CsRbOsO2F4 [Cm, no. 8], +1.5% biaxial strain in the (001) plane
functional: r2SCAN meta-GGA
remark: doubtful: two programs disagree under PBEsol
shortest distance from Cs to its first shell of neighbours: 3.058 Å

CsAlSe3 [Cc, no. 9], +1.6% biaxial strain in the (001) plane, other dimensions held
functional: HSE06 hybrid DFT
remark: doubtful: two programs disagree under PBEsol
shortest distance from Cs to its first shell of neighbours: 3.776 Å
longest distance from Cs to its first shell of neighbours: 4.163 Å

Cs4AuCuAs2 [C2/m, no. 12]
functional: r2SCAN meta-GGA
shortest distance from Cs to its first shell of neighbours: 3.647 Å
longest distance from Cs to its first shell of neighbours: 4.304 Å